- M-phase (P21/c) HfO2 (-111) film with 2 layers of metal ions and vacuum on both sides, with 4 × (O replaced by 2 F) on each face per 44 Å² cell: PBEsol on r²SCAN+rVV10 geometries (remark: not checked against measurements; it may have no barrier to the lower form; only metastable) surface energy (mean of both faces, relative to the crystal and free HF and H2O at 0 K) -0.80 J/m2, energy relative to the bulk monoclinic (P21/c) phase and free HF and H2O at 0 K -544.0 meV per cation, energy change from the bare film (per O replaced by 2 F, taking up HF and giving off H2O, negative if favorable) -1.324 eV, magnitude of the difference between its faces' vacuum levels 0.00 eV
- M-phase (P21/c) ZrO2 (010) film with 6 layers of metal ions and vacuum on both sides, with 3 H2O taken up on each face per 27 Å² cell: r²SCAN+rVV10 (remark: this method missed its lab check) surface energy (mean of both faces, relative to the crystal and free H2O at 0 K) -0.58 J/m2, energy change from the bare film (per H2O taken up, negative if favorable) -1.217 eV
- M-phase (P21/c) Hf0.5Zr0.5O2 (001) film with 7 layers of metal ions and vacuum on both sides, Hf and Zr in alternate planes, bare: HSE06 on r²SCAN+rVV10 geometries (remark: not checked against measurements) surface energy (mean of both faces) 1.54 J/m2, energy relative to the bulk monoclinic (P21/c) phase 366.4 meV per cation, energy of the crystal that it was cut from relative to the bulk monoclinic (P21/c) phase 0.1 meV per cation, magnitude of the difference between its faces' vacuum levels 0.11 eV